An ultrathin sheet of ordered GeS₀.₅Se₀.₅ (space group P2₁/m, #11) (3 layers) was studied in vdW-DF-cx, where its cleavage energy Ecl equals 0.60 J/m².
An ultrathin sheet of CdCaBr₄ (space group P2/m, #10) (3 layers) was studied in PET-OMat-S+D3(BJ) (machine-learned potential), where its cleavage energy Ecl equals 0.20 J/m².
An ultrathin sheet of TiHfSe₂Te₂ (space group P2/m, #10) (2 layers) was studied in PBE+D3(BJ), where its cleavage energy Ecl equals 0.53 J/m².
Within rVV10, an ultrathin sheet of molysite (FeCl₃) (1 layer) (remark: not the ground state) is found to have a cleavage energy Ecl of 0.25 J/m².